At the r2SCAN+rVV10 level, intermetallic PdBi (P63/mmc) (remark: with most of the surface rearranged) shows a particle elongation (Gibbs–Wulff construction) of 1.04, an equilibrium morphology flatness of 1, a percentage of total facet area from the dominant form in the equilibrium morphology of 56 %, a weighted surface energy of the Wulff shape of 0.905 J/m2, a formation energy ΔEf for a 5 nm crystallite of -0.148 eV atom⁻¹ and a sphericity Ψ of the equilibrium particle shape of 0.95.

According to r2SCAN+rVV10, Ca15Bi32SnO64 (calcium bismuth tin oxide) (Cm) (no spin) has a formation enthalpy of -1.9 eV atom⁻¹.